Ti2MoAu [P4/mmm] by r²SCAN+SOC → E_form -0.40 eV atom⁻¹
MnNb2Ge [Ama2] by HSE06 (remark: doubtful: a missing or small moment may come from starting with too little spin, or none) → density of states within about 0.4 eV of the Fermi energy 0.403 states/eV per atom, arithmetic mean of the Voigt and Reuss shear moduli 99.36 GPa, E_VRH 257.3 GPa, highest Gamma-point phonon wavenumber of the calculated cell 339.4 cm^-1, alloy formation enthalpy from the Pm-3n parent compounds Mn3Ge and Nb3Ge 419.7 meV/atom
MgIn2SnO6 [R3], neutral tin vacancy (V_Sn), periodic cell with 40 atoms by PBEsol → total spin magnetic moment of the cell 4.001 Bohr magnetons, highest spin moment of any atom 0.447 Bohr magnetons
scandium digermanide [P21/m] by r2SCAN → K_0 84 GPa